Computed values

compound, space group, system, method, result
MgZnO2, P3m1, -1% biaxial strain in the (0001) plane, DFT-PBE, lowest zone-center optical phonon frequency (negative if imaginary) 127.1 cm-1; average high-frequency dielectric constant 3.744; zero-frequency electronic refractive index (directional average) 1.935
Ba3Ti2SnO9, Cmmm, -, rigid-ion Morse (force field), lowest zone-center optical phonon frequency (negative if imaginary) 94.23 cm-1
TiCoSi, P6̄2m, +0.5% (0001) biaxial strain, DFT-PBE, lowest zone-center optical phonon frequency (negative if imaginary) 95.07 cm-1
Ti₂Nb₂Co₅Ni, P4/mmm, -, SevenNet-0 (machine-learned potential), lowest zone-center optical phonon frequency (negative if imaginary) 50.47 cm-1